DFT results

crystal	symmetry	system	functional	remark	highest Γ-point phonon frequency [cm-1]
Ga2Al3N3P2	R3m	at 5 GPa	DFT (PBEsol)	without LO-TO splitting	716
NaBiSSe	R3m	-	PET-OMAD-S (machine-learned potential)	without LO-TO splitting	221
Sr6SnS8	Fm-3m	-	PET-MAD-S 1.6 (machine-learned potential)	without LO-TO splitting	266
ordered Cd0.25Hg0.5Mg0.25Te	I-4	-	DFT (PBEsol)	without LO-TO splitting	245